Compound  System  Functional  Remark  log10 of the ratio of the uptake rate on Ru(0001) to that on SiOCH at 250 °C  log10 of the ratio of the uptake rate on Ru(0001) to that on SiOCH at 350 °C
bare Ru(0001) versus methylated amorphous SiO2 (a model of SiOCH), with 2.8 Si-CH3 and 1.4 OH per nm²  initial uptake of bis(ethylcyclopentadienyl)ruthenium after the inhibitor 1,3-dimethylimidazol-2-ylidene (100 Pa; a full layer wherever it stays), precursor at 10 Pa  transition-state theory on r2SCAN+rVV10 (no better than guessing on published processes)  this method missed its lab check on sticking probabilities; first steps on ideal surfaces, not a film's selectivity; one patch of a glass that a learned potential made; the slab may have a lower form; this approach missed its lab check on selectivity; uptake on Ru(0001) is rough; uptake on SiOCH may be too high  -5.6  -5.6